{"compound": "ScHf6Pt7Ge7", "space_group": "R3", "method": "r2SCAN meta-GGA", "cell volume per atom [Å^3/atom]": 19.3}
{"compound": "TiSi₅O₁₂", "space_group": "P2, No. 3", "system": "Hᵢ", "method": "derived from the study of a defect (r2SCAN, against HSE06's band edges), and from the study of self-trapping (r2SCAN, with the carrier's self-interaction removed)", "ΔE for replacing h⁺ with H⁺ [eV]": -1.58}
{"compound": "Mo₂W₈V₂O₃₅", "space_group": "P-1, No. 2", "method": "r2SCAN+rVV10", "bulk modulus B_0 [GPa]": 112}
{"compound": "BiSbSe₂S₂", "space_group": "Cmc2₁, No. 36", "method": "r2SCAN+rVV10", "formation enthalpy [eV atom⁻¹]": -0.30}
{"compound": "ZnAlPSe", "space_group": "Pmn21", "method": "r2SCAN+rVV10", "formation enthalpy [eV atom⁻¹]": -0.77}
{"compound": "In23MoSe30S6", "space_group": "Cm", "system": "(001) surface", "method": "r2SCAN+rVV10", "specific surface energy [J m-2]": 0.44}
{"compound": "WTa₃SnBi₃O₁₆(100) slab", "space_group": "P-1, No. 2", "system": "slab: large", "method": "learned potential, on a structure that it relaxed and DFT didn't", "MLIP adsorption energy of OH at the MLIP-relaxed geometry, without DFT relaxation [eV]": 1.57}
{"compound": "Sn₄InCo₃Cs", "space_group": "P6/mmm, No. 191", "method": "r2SCAN+rVV10", "formation enthalpy [eV atom⁻¹]": -0.06}
{"compound": "Nb₇HfMgCuO₂₁", "space_group": "P1, No. 1", "method": "r2SCAN meta-GGA", "total magnetic moment per atom [μB per atom]": 0.00}
{"compound": "TiMnO₄", "space_group": "P2₁2₁2, No. 18", "method": "r2SCAN meta-GGA", "formation enthalpy [eV atom⁻¹]": -2.62}
{"compound": "Bi₄RhNi(100) slab", "space_group": "P2₁/c, No. 14", "system": "spin polarisation off", "method": "r2SCAN+rVV10", "WF [eV]": 4.11}
{"compound": "CuAg₂PSe₄", "space_group": "I-4, No. 82", "method": "the study of doping limits (r2SCAN, against HSE06's band edges)", "n-type doping limit (E_CBM − E_F) [eV]": 0.74}
{"compound": "Be15Al4O21", "space_group": "P31m", "system": "neutral Al vacancy", "method": "r2SCAN meta-GGA", "M_tot(with vacancy) − M_tot(pristine) [μB]": 3}
{"compound": "Bi₄BaTe₄", "space_group": "P-3m1, No. 164", "system": "Hᵢ", "method": "r2SCAN+rVV10", "remark": "in a cell of 27 atoms, may include the filling of a band", "binding energy of an extra hydrogen atom to the host lattice [eV]": -0.50}
{"compound": "Mo₇Al₅N₁₄(201) slab", "space_group": "Cmcm, No. 63", "method": "r2SCAN meta-GGA", "specific surface energy [J m-2]": 2.42}
{"compound": "vanadium(II) phosphate", "space_group": "Pca2₁, No. 29", "method": "r2SCAN+U", "mass density [g/cm^3]": 3.79, "decomposition energy ΔE_d (compound minus competing phases) [meV/atom]": 28}
{"compound": "Ga₄Ni₂₄FeSi₃", "space_group": "Pm-3m, No. 221", "method": "r2SCAN meta-GGA", "cell volume per atom [Å^3/atom]": 10.8}
{"compound": "Y₂CI₂", "space_group": "P-3c1, No. 165", "method": "r2SCAN+rVV10", "cell volume per atom [Å^3/atom]": 27.6}
{"compound": "Al₃Rb₃Cs₆H₄F₁₄", "space_group": "Immm, No. 71", "method": "HSE06 hybrid DFT", "theoretical E_gap [eV]": 4.99}
{"compound": "Ir6CuBeGa4", "space_group": "P4mm", "method": "r2SCAN meta-GGA", "formation enthalpy [eV atom⁻¹]": -0.41}
{"compound": "In₄Ga₃O₁₃As", "space_group": "R-3, No. 148", "method": "r2SCAN meta-GGA", "formation enthalpy [eV atom⁻¹]": -1.76}
{"compound": "BeB₁₀C₄", "space_group": "C2, No. 5", "method": "r2SCAN meta-GGA", "total magnetic moment per atom [μB per atom]": 0.00}
{"compound": "Cd₂MgTe₃", "space_group": "Cc, No. 9", "method": "r2SCAN+rVV10", "mass density [g/cm^3]": 5.12, "decomposition energy ΔE_d (compound minus competing phases) [meV/atom]": 2, "cohesive energy per atom [eV atom⁻¹]": 2.68}
{"compound": "GaInS₃", "space_group": "Cmc2₁, No. 36", "method": "rev-vdW-DF2", "formation enthalpy [eV atom⁻¹]": -0.66}
{"compound": "BeAc₃N₃", "space_group": "P4/mmm, No. 123", "method": "r2SCAN meta-GGA", "mass density [g/cm^3]": 9.14, "decomposition energy ΔE_d (compound minus competing phases) [meV/atom]": 31, "cohesive energy per atom [eV atom⁻¹]": 5.23, "total density of states (TDOS) at E_F [per eV per atom]": 0.31}
{"compound": "NaLiCa₂Mn₂V₄P₆O₂₄", "space_group": "P1, No. 1", "method": "r2SCAN+U", "mass density [g/cm^3]": 3.61, "decomposition energy ΔE_d (compound minus competing phases) [meV/atom]": 25}
{"compound": "Be₂ZnMgSe₄", "space_group": "I-4, No. 82", "method": "r2SCAN+rVV10", "bulk modulus B_0 [GPa]": 69}
{"compound": "Cu3Sn4I", "space_group": "P-3m1", "method": "r2SCAN+rVV10", "mass density [g/cm^3]": 7.19, "cohesive energy per atom [eV atom⁻¹]": 3.39, "total density of states (TDOS) at E_F [per eV per atom]": 0.425}
{"compound": "silver bismuth sulfide(101) slab", "space_group": "Pnma, No. 62", "method": "r2SCAN+rVV10", "specific surface energy [J m-2]": 0.48}
{"compound": "WTiIn₂B₄O₆N₄", "space_group": "P312, No. 149", "method": "r2SCAN meta-GGA", "formation enthalpy [eV atom⁻¹]": -1.82}
{"compound": "MnTiN2", "space_group": "R-3m", "method": "r2SCAN meta-GGA", "largest atomic magnetic moment [μB]": 3.46, "saturation magnetization [T]": 0.00, "magnitude of the spin polarization at the Fermi level [%]": 0.00, "lowest energy among non-FM spin configurations, referenced to FM [meV per magnetic atom]": -60}
{"compound": "CaZrAs₂O₈", "space_group": "I-4m2, No. 119", "method": "HSE06 hybrid DFT", "cell volume per atom [Å^3/atom]": 12.3}